bare AlN(10-10), Si atom (in Cl4Si2; bonded to 2 Cl and Si, and to N of the surface; one of 2 alike) of reacted Si2Cl6 (split into Cl4Si2 (on Al and N) and 2 × Cl (on Al)), coverage 1.08 per nm² by r²SCAN+rVV10 (remark: other products may be lower) → d_min(Si–Cl) 2.02 Å, longest Si–Cl bond 2.18 Å, bond distance R(Si–Si) 2.36 Å, adsorbate–surface Si–N bond length 1.72 Å, vertical distance above the highest heavy atom of the adsorbate-free surface 1.8 Å